DFT results

1. Ti2W2Co2NiPt (Cmmm), +0.5% biaxial strain in the (001) plane: PBEsol D(E) averaged from about 0.2 eV below to about 0.2 eV above EF 0.933 states/eV per atom, energy difference ΔE with respect to the unstrained lattice 0.508 meV per atom, average in-plane stress (tensile positive) 1.329 GPa
2. hexagonal As2 Li1 Pd1 Sr2 (#187), +1% uniaxial strain along [010], other dimensions held: OFR2 D(E) averaged from about 0.2 eV below to about 0.2 eV above EF 0.543 states/eV per atom